First-principles data

* LaNaO6Ti2 (No. 38): r2SCAN effective mass of electrons 0.86 m_0
* H2NNa (No. 138): r2SCAN effective mass of electrons 0.39 m_0
* HfVN2 (P4/mmm): PBE (remark: not the ground state) magnetic moment 0.38 Bohr magnetons per atom
* ordered Si0.5Ge0.5 (No. 194): r2SCAN ρ_calc 4.704 g cm⁻³, mean NN distance 2.611 angstrom, a-axis lattice constant 3.745 angstrom, lattice parameter c 5.855 angstrom, shortest distance between silicon and a neighbouring atom 2.611 angstrom